Simulation summary

* SiO₂ layer on the (110) surface of silicon, Si atom (bonded to 3 Si at 2.35 to 2.41 Å; 3.5 Å from the defect's centre; 8.4 Å into the Si from the interface) at a Si vacancy (charge -2; 6.7 Å into the Si from the interface) in a stack: PBEsol ΔSCF on HSE06 geometries (remark: atoms' shifts narrowly missed their lab check; one small model of the interface; the frozen core made Si's shifts 12% too large in test molecules) ΔEB(Si 2p) relative to the same atom in the defect-free system -0.83 eV, contribution of initial-state effects to the silicon 2p XPS shift compared with the same atom without the defect -0.66 eV, final-state (screening) contribution to the Si 2p binding energy shift relative to the same atom in the defect-free structure -0.17 eV